First-principles data

* NbSnPt2S8 [No. 10]: PBEsol+DMFT highest long-lived on-site d-electron moment in the paramagnetic (PM) phase 0.244 Bohr magnetons, maximum short-time (τ = 0) d-shell moment 1.675 Bohr magnetons, mass enhancement m*/m 1.150
* FeCoSi [No. 194]: PBEsol+DMFT highest long-lived on-site d-electron moment in the paramagnetic (PM) phase 1.384 Bohr magnetons, maximum short-time (τ = 0) d-shell moment 2.086 Bohr magnetons, mass enhancement m*/m 2.783
* Li2RuO3 [No. 71]: PBEsol+DMFT highest long-lived on-site d-electron moment in the paramagnetic (PM) phase 1.078 Bohr magnetons, maximum short-time (τ = 0) d-shell moment 1.829 Bohr magnetons, mass enhancement m*/m 2.309
* CV2 [No. 164], (11-20) in-plane biaxial strain of +1%: PBEsol+DMFT highest long-lived on-site d-electron moment in the paramagnetic (PM) phase 0.121 Bohr magnetons, maximum short-time (τ = 0) d-shell moment 1.774 Bohr magnetons, mass enhancement m*/m 1.218
* Hf3NbC2N2 [R-3m]: PBEsol+DMFT highest long-lived on-site d-electron moment in the paramagnetic (PM) phase 0.062 Bohr magnetons, maximum short-time (τ = 0) d-shell moment 1.657 Bohr magnetons, mass enhancement m*/m 1.021
* ZrMnZn3Hg [R3m], +1.6% uniaxial strain along [0001]: PBEsol+DMFT highest long-lived on-site d-electron moment in the paramagnetic (PM) phase 2.322 Bohr magnetons, maximum short-time (τ = 0) d-shell moment 2.929 Bohr magnetons
* CuS [No. 194]: PBEsol+DMFT highest long-lived on-site d-electron moment in the paramagnetic (PM) phase 0.028 Bohr magnetons, maximum short-time (τ = 0) d-shell moment 0.508 Bohr magnetons, mass enhancement m*/m 1.025
* Al4W2Mo3 [No. 164]: PBEsol+DMFT highest long-lived on-site d-electron moment in the paramagnetic (PM) phase 0.398 Bohr magnetons, maximum short-time (τ = 0) d-shell moment 1.813 Bohr magnetons, mass enhancement m*/m 1.116
* CsTiS2 [No. 160]: PBEsol+DMFT highest long-lived on-site d-electron moment in the paramagnetic (PM) phase 0.567 Bohr magnetons, maximum short-time (τ = 0) d-shell moment 1.542 Bohr magnetons, mass enhancement m*/m 1.649
* NiZn7 [No. 225]: PBEsol+DMFT highest long-lived on-site d-electron moment in the paramagnetic (PM) phase 0.030 Bohr magnetons, maximum short-time (τ = 0) d-shell moment 0.887 Bohr magnetons, mass enhancement m*/m 1.061
* NiZrGeAs [No. 129], under 4 GPa: PBEsol+DMFT highest long-lived on-site d-electron moment in the paramagnetic (PM) phase 0.133 Bohr magnetons, maximum short-time (τ = 0) d-shell moment 0.971 Bohr magnetons, mass enhancement m*/m 1.235
* 1T-TiTe2, ε = +1% along [11-20], all other strain components zero: PBEsol+DMFT highest long-lived on-site d-electron moment in the paramagnetic (PM) phase 0.098 Bohr magnetons, maximum short-time (τ = 0) d-shell moment 1.542 Bohr magnetons, mass enhancement m*/m 1.151
* KIn2TiCl6 [No. 146], -1% [1-100] uniaxial strain: PBEsol+DMFT highest long-lived on-site d-electron moment in the paramagnetic (PM) phase 0.997 Bohr magnetons, maximum short-time (τ = 0) d-shell moment 1.392 Bohr magnetons
* Ca2ScFe3O8 [No. 8], in the Ca2ScIn3O8 lattice: PBEsol+DMFT highest long-lived on-site d-electron moment in the paramagnetic (PM) phase 4.766 Bohr magnetons, maximum short-time (τ = 0) d-shell moment 4.788 Bohr magnetons
* W2Mo2SeTe7 [Cm]: PBEsol+DMFT highest long-lived on-site d-electron moment in the paramagnetic (PM) phase 0.000 Bohr magnetons, maximum short-time (τ = 0) d-shell moment 1.778 Bohr magnetons
* WMoCo8Al2 [No. 156]: PBEsol+DMFT highest long-lived on-site d-electron moment in the paramagnetic (PM) phase 0.381 Bohr magnetons, maximum short-time (τ = 0) d-shell moment 1.785 Bohr magnetons, mass enhancement m*/m 1.488
* TiMn2Al [No. 123]: PBEsol+DMFT highest long-lived on-site d-electron moment in the paramagnetic (PM) phase 1.332 Bohr magnetons, maximum short-time (τ = 0) d-shell moment 2.292 Bohr magnetons, mass enhancement m*/m 2.709
* PdPbI6 [No. 166]: PBEsol+DMFT highest long-lived on-site d-electron moment in the paramagnetic (PM) phase 0.002 Bohr magnetons, maximum short-time (τ = 0) d-shell moment 0.795 Bohr magnetons, mass enhancement m*/m 1.007
* Mn2Cu3Ge [No. 194]: PBEsol+DMFT (remark: not the ground state) highest long-lived on-site d-electron moment in the paramagnetic (PM) phase 3.697 Bohr magnetons, maximum short-time (τ = 0) d-shell moment 3.806 Bohr magnetons
* RhIn2 [I4/mcm]: PBEsol+DMFT highest long-lived on-site d-electron moment in the paramagnetic (PM) phase 0.046 Bohr magnetons, maximum short-time (τ = 0) d-shell moment 1.143 Bohr magnetons, mass enhancement m*/m 1.055
* Ca2CoPdZn [No. 44]: PBEsol+DMFT highest long-lived on-site d-electron moment in the paramagnetic (PM) phase 0.498 Bohr magnetons, maximum short-time (τ = 0) d-shell moment 1.330 Bohr magnetons, mass enhancement m*/m 1.635
* Fe2S3 [P-31c]: PBEsol+DMFT highest long-lived on-site d-electron moment in the paramagnetic (PM) phase 0.649 Bohr magnetons, maximum short-time (τ = 0) d-shell moment 1.741 Bohr magnetons, mass enhancement m*/m 1.678
* HfCrRuAl [No. 216]: PBEsol+DMFT highest long-lived on-site d-electron moment in the paramagnetic (PM) phase 3.075 Bohr magnetons, maximum short-time (τ = 0) d-shell moment 3.372 Bohr magnetons
* FeCoPt2 [No. 123]: PBEsol+DMFT highest long-lived on-site d-electron moment in the paramagnetic (PM) phase 2.682 Bohr magnetons, maximum short-time (τ = 0) d-shell moment 2.885 Bohr magnetons
* RbCuMnTe2 [I-4m2], -1.2% uniaxial strain along [001]: PBEsol+DMFT highest long-lived on-site d-electron moment in the paramagnetic (PM) phase 4.763 Bohr magnetons, maximum short-time (τ = 0) d-shell moment 4.789 Bohr magnetons
* Mg2RuH6 [Fm-3m], at 12 GPa: PBEsol+DMFT highest long-lived on-site d-electron moment in the paramagnetic (PM) phase 0.051 Bohr magnetons, maximum short-time (τ = 0) d-shell moment 1.182 Bohr magnetons
* MnCrP2 [P63/mmc], on the lattice of MnWP2: PBEsol+DMFT highest long-lived on-site d-electron moment in the paramagnetic (PM) phase 1.895 Bohr magnetons, maximum short-time (τ = 0) d-shell moment 2.558 Bohr magnetons, mass enhancement m*/m 3.775
* Ti3AlN [No. 221], +2.4% [001] uniaxial strain: PBEsol+DMFT highest long-lived on-site d-electron moment in the paramagnetic (PM) phase 0.208 Bohr magnetons, maximum short-time (τ = 0) d-shell moment 1.615 Bohr magnetons, mass enhancement m*/m 1.268
* Fe9Al2Pt [No. 164], in the Fe9Al2In lattice: PBEsol+DMFT highest long-lived on-site d-electron moment in the paramagnetic (PM) phase 1.707 Bohr magnetons, maximum short-time (τ = 0) d-shell moment 2.313 Bohr magnetons, mass enhancement m*/m 4.182
* CoNi3Ge2 [No. 99]: PBEsol+DMFT highest long-lived on-site d-electron moment in the paramagnetic (PM) phase 0.311 Bohr magnetons, maximum short-time (τ = 0) d-shell moment 1.419 Bohr magnetons, mass enhancement m*/m 1.472
* CoFe3N4 [No. 7]: PBEsol+DMFT highest long-lived on-site d-electron moment in the paramagnetic (PM) phase 0.298 Bohr magnetons, maximum short-time (τ = 0) d-shell moment 1.846 Bohr magnetons, mass enhancement m*/m 1.379
* VZrPt2S8 [No. 156], under 1.5 GPa: PBEsol+DMFT highest long-lived on-site d-electron moment in the paramagnetic (PM) phase 1.148 Bohr magnetons, maximum short-time (τ = 0) d-shell moment 2.007 Bohr magnetons, mass enhancement m*/m 1.988